{"formula": "orthorhombic Ta₃N₅", "sg": "Cmcm", "case": "Pt dopant on a Ta site (PtTa), 8f Wyckoff site, 6 N neighbours, mean distance 2.09 Å", "xc": "DD-RSH-CAM", "remark": "a further charge may be stable; a charge may not be stable", "lowest stable charge [e]": -3}